First-principles data

Compound	Space group	Case	Functional	Remark	Result
α-quartz silica	-	Si-site Tc, net spin 3 μB at charge 0 and 4 μB at charge -1	DD-r2SCAN	-	mass-weighted structural difference ΔQ = (Σ mi ΔR_i²)^½ between charge states 0 and -1 5.24 amu^½ Å; maximum ionic displacement between the 0 and -1 charge states 0.46 Å
aqueous cleavage of the Si-C bond of the corner unit SiH-CH2 of the Si4(CH2)6 cage, H-terminated at its other corners (cluster model of SiC), by OH⁻	-	3 further explicit waters, etchant at 1 mol/L, direct path with no adduct	ωB97M-V/C-PCM//B3LYP-D4	this method missed its lab check	G(reactant complex) − G(separated reactants) at 25 °C 44.9 kJ/mol; Gibbs energy of the first transition state relative to the separated reactants (Si-O forms and Si-C breaks, 25 °C) 134.9 kJ/mol; ΔG(separated reactants → intermediate) at 25 °C, with the bond cleaved and a new substituent on the central atom 113.3 kJ/mol; Gibbs free energy change from the isolated reactants to the second transition state (hydrogen transfer) at 25 °C 115.9 kJ/mol; ΔG of the product complex vs. separated reactants (25 °C) -64.2 kJ/mol
hydroxylated α-Al2O3(0001) with 5.1 terminal OH and 5.1 bridging OH per nm²	-	reaction O-H* + SiH(NMe2)3 → O-SiH(NMe2)2* + HNMe2 (first ligand exchange), 1.37 nm² cell	transition-state theory on rev-vdW-DF2//r2SCAN+rVV10	r2SCAN+rVV10 missed its lab check on barriers; a lower path may exist	log10 of the surface reaction rate constant in s⁻¹, starting from the adsorbed state, at 100 °C 0.5; log10 of the surface reaction rate constant in s⁻¹, starting from the adsorbed state, at 200 °C 3.0; log10 of the surface reaction rate constant in s⁻¹, starting from the adsorbed state, at 300 °C 4.7; log10 of the surface reaction rate constant in s⁻¹, starting from the adsorbed state, at 400 °C 5.8
hexagonal La2O3	P-3m1	Sc on La's site, charge +1, spin 1/2, about Cs symmetry, nucleus: La with 7 O at 2.30 to 2.74 Å, 2.74 Å from the atom with the most spin	DD-PBE0 on HSE06 geometries	-	atomic spin population (Voronoi partitioning) 0.008 electrons
amorphous Ga-Zn mixed oxide with a molar Ga-to-Zn ratio of 1:1	-	Zn atom (bonded to 4 O at 1.86 to 2.11 Å), defect-free, quenched sample 4	HSE06 on r2SCAN geometries	such values missed their lab check; a learned potential made the glass	⁶⁷Zn quadrupole coupling constant (C_Q) -33.9 MHz
interstitial H near the interface of pseudomorphic Al0.5Ga0.5N on GaN(0001)	-	2.6 Å into the Al0.5Ga0.5N from interface 2, the N face, (000-1), of GaN against Al0.5Ga0.5N, bonded to 1 Ga + 1 N at charge +1, bonded to 1 Al + 2 Ga at charge -1	HSE	one site in one model	net magnetic moment (spin only) in charge state +1 0.00 μB; H–N bond length, the shortest bond of the H atom, in charge state +1 1.007 Å; IAO atomic charge of H for the defect in charge state +1 0.24 e
α-quartz germanium dioxide	-	H interstitial complexed with O-site F, charge +1, spin 1/2, about C1 symmetry	PBEsol on HSE06 geometries	this charge is never the stable one	summed spin population Σρ(F) 0.00 electrons; summed spin population Σρ(Ge) 0.46 electrons; summed spin population Σρ(H) 0.01 electrons; summed spin population Σρ(O) 0.53 electrons
gallium aluminum phosphide Ga3AlP4	#215	Al-site Pt, an ordered alloy, with the pure elements as reservoirs	rev-vdW-DF2 with HSE06 band edges	a lower state may be missing; not checked against measurements	midgap formation energy 2.14 eV; ground-state defect charge for EF − EV = Eg/2 -1 e
bare β-Si3N4(0001)	-	reaction SiH3* → SiH2* + H* (further dissociation; following SiH3(NiPr2) → SiH3* + NiPr2*; the grafted Si is bonded to one N of the surface), 1.50 nm² cell	HSE06-D3(BJ)//r2SCAN+rVV10	not checked against measurements	activation energy Ea 0.49 eV; reverse barrier height 0.20 eV
antimonselite (antimony selenide)	-	Ni interstitial	HSE	a lower state may be missing; this method missed its lab check on levels	zero-phonon line energy E_ZPL for capture of a hole by the defect with charge 0 1.26 eV; relaxation energy for hole capture in charge state 0 0.37 eV; mean phonon energy ħω for hole capture at q = 0 18 meV; lower bound on the HR factor for hole capture at charge 0 20.0; classical activation energy for non-radiative capture of a hole by the defect with charge 0 0.54 eV; emission peak energy for radiative hole capture in charge state 0 0.89 eV
rock-salt magnesium oxide	-	Mg-site Fe, net spin 4 μB at charge +2 and 5 μB at charge +1	HSE	from an extrapolated curve; such barriers missed their lab check, and real ones can be far lower	ΔEb for h⁺ capture (Marcus), initial charge state +1 0.23 eV
fluorinated β-phase Ga2O3(010) with 11.6 F per square nanometre	-	ligand transfer F* + SnCl4 → Cl* + SnFCl3, which hands Cl to a top Ga atom (originally bonded to 3 F and 2 O), 1.37 nm² cell	rev-vdW-DF2//r2SCAN+rVV10	r2SCAN+rVV10 missed its lab check on barriers; a higher saddle may lie on the way; a lower path may exist; a more strongly bound state lies off this path; the barrier may be largely the molecule's release from another site; the surface is metastable, as it has a lower form	overall energy barrier, desorption included (largest energy rise from any state to any later state) 1.06 eV
monoclinic zirconia	#14	H interstitial complexed with Zr-site Ta, charge +1, spin 1/2, about C1 symmetry, nucleus: O with 1 Ta at 2.15 Å and 3 Zr at 2.18 to 2.28 Å, 2.15 Å from the atom with the most spin	HSE	this charge is never the stable one	smallest-magnitude principal value of the ¹⁷O hyperfine tensor 1.58 MHz; ¹⁷O principal hyperfine coupling constant (middle by magnitude) 2.75 MHz; ¹⁷O principal hyperfine coupling constant (largest in magnitude) -7.40 MHz; core spin-polarisation contribution to A_iso(¹⁷O) 1.08 MHz
reaction Al(CH3)* + H* → Al* + CH4* on Al/Ru-terminated RuAl(110)	-	-	rev-vdW-DF2	-	d(Al–C) at the transition state for the bond being cleaved 2.71 Å; C-H bond length in the transition state (forming bond) 1.50 Å; TS imaginary mode frequency with a frozen slab (absolute value) 883 cm-1; Bader charge on the adsorbate in the transition state (net) 0.75 e; zero-point vibrational energy correction to the forward reaction barrier -0.04 eV
titanium disilicide (TiSi2)	#63	suspended 1.23 nm diameter [001]-oriented nanowire, 30 atoms per repeat, as Ti10Si20, 300 K, current along the wire	RPBE on rescaled r2SCAN geometries	not checked against measurements	conductance in the ballistic limit (Fermi energy shifted by -0.2 eV) 4.48 G₀; conductance in the ballistic limit (Fermi energy shifted by -0.1 eV) 4.26 G₀; conductance in the ballistic limit (Fermi energy shifted by +0.1 eV) 6.81 G₀; conductance in the ballistic limit (Fermi energy shifted by +0.2 eV) 6.16 G₀
amorphous In-Zn oxide (In:Zn = 1:1)	-	O atom (neighbours In at 2.14 Å (which has 5 O), In at 2.15 Å (4 O), In at 2.16 Å (4 O); 1.53 Å from the defect) at an O vacancy (charge +2; the missing O was bonded to 4 In; nearest metals In at 1.7 Å, In at 2.5 Å, In at 2.7 Å, In at 2.7 Å and Zn at 3.5 Å)	r²SCAN	such values missed their lab check; a learned potential made the glass; the structure isn't a minimum in HSE06	¹⁷O quadrupolar coupling constant C_Q 5.06 MHz; ηQ 0.32
the reaction Ta(CH3O)5(NH2)* → Ta(CH3OH)(CH3O)4(NH)* on N-terminated ε-TaN(10-11)	-	-	RPBE//rev-vdW-DF2	this method puts whole depositions too far uphill	reaction energy relative to isolated adsorbed species, without coadsorbate interactions -0.05 eV
enol of pentane-2,4-dione adsorbed on the clean (100) face of TaC	-	coverage 0.78 per nm², intact	vdW-DF2	-	shortest O(adsorbate)-Ta(surface) bond length 2.07 Å
ZnO (space group P63mc) doped with 2.6×10²¹ cm⁻³ Bi (6.25% of the Zn sublattice)	-	periodic array of neutral dopants, at the undoped r2SCAN lattice, no spin-orbit coupling	r²SCAN	not checked against measurements	⟨E⟩ of the Bi p level in the conduction band w.r.t. the valence band top 3.94 eV; bottom of the Bi p level in the conduction band (above the valence band edge) 3.44 eV; top of the Bi-p-derived conduction-band states above the valence band maximum 4.76 eV; occupation of the Bi p level in the conduction band 0.0 %; share on Bi of the Bi p level in the conduction band 36 %
In2O3 with an amorphous structure	-	In atom (bonded to 6 O; 2.63 Å from the defect) at interstitial H (charge -1; as a hydroxyl; nearest metals In at 2.4 Å, In at 2.6 Å, In at 2.6 Å, In at 2.9 Å and In at 2.9 Å)	r²SCAN	not checked against measurements; a learned potential made the glass; it may ionize in a larger cell; metals trap two of the electrons, and in HSE06 such forms are almost never as stable as charge +1; includes a lasting rearrangement of the glass; without the cell's charged background, about 0.2 eV higher per unit of positive charge; with the core hole its sign may differ	initial-state contribution to the In 1s binding energy shift from the average over In atoms in the defect-free film -0.04 eV; defect-induced initial-state shift in the In 1s binding energy of the same atom 0.02 eV
aqueous cleavage of the Si-Si bond of SiH(OSiH3)(SiH3)-SiH3 (a cluster model of silicon's native oxide) by F⁻ with NH4⁺	-	3 further explicit waters, etchant at 1 mol/L, its parts already together, an alternative to the lowest path found, direct path with no adduct	LC-ωPBE-D3(BJ)/SMD//B3LYP-D4	this method missed its lab check	effective activation Gibbs energy at 25 °C (maximum rise above the lowest preceding minimum, reactants included) 92.5 kJ/mol
hafnon (hafnium silicate)	-	H interstitial complexed with Hf-site Y, charge -1, spin 1/2, about C1 symmetry, nucleus: O with 1 Si at 1.62 Å, 1 Hf at 2.14 Å and 1 Y at 2.25 Å, 1.99 Å from the atom with the most spin	HSE	this charge is never the stable one	smallest-magnitude principal value of the ¹⁷O hyperfine tensor -44.0 MHz; ¹⁷O principal hyperfine coupling constant (middle by magnitude) -44.4 MHz; ¹⁷O principal hyperfine coupling constant (largest in magnitude) -81.2 MHz; core spin-polarisation contribution to A_iso(¹⁷O) 9.15 MHz
amorphous-phase Y2Si2O7	-	reaction Si-O + HF → Si-F + H-O of one molecule with one Si-O bond, at one 1.64 Å bond picked as typical, with the attacked Si bonded to 4 O, and the leaving O to 2 Si at an angle of 134° to the bond	r2SCAN on r2SCAN+rVV10 geometries	barely checked against measurements; a learned potential made the glass; other bonds change too; probably about 0.2 eV too low, to judge by coupled cluster on molecules; the search is unsure in glasses with a metal; includes the molecule's move from another atom, where it may react more easily; leaves out any barrier to the bond's final parting	ETS − E(lowest state of the molecule beside the bond) 0.16 eV
substitutional N on the O site in amorphous In-Ga-O (In:Ga = 1:5)	-	at an O site originally bonded to Ga at 1.84 Å, Ga at 1.91 Å, Ga at 1.95 Å, Fermi level at the conduction band minimum, against ½N2 and ½O2	DD-PBE0	a learned potential made the glass; not checked against measurements, and a related check on crystals missed; a single hole may be bound too weakly; one site in one model	defect formation energy, q = 0 4.50 eV